First-principles data

baddeleyite (zirconia), N–Ca complex (N_O–Ca_Zr), charge +2, spin 1/2, on the O site with 3 Zr at a mean 2.09 Å, about C1 symmetry, nucleus: Zr with 7 O at 2.03 to 2.27 Å and 1 N at 2.58 Å, 2.58 Å from the atom with the most spin by DD-PBE0 on HSE06 geometries (remark: the isotropic part lacks core polarization) -> ⁹¹Zr dipolar hyperfine term T (A∥ = a_iso + 2T) -1.30 MHz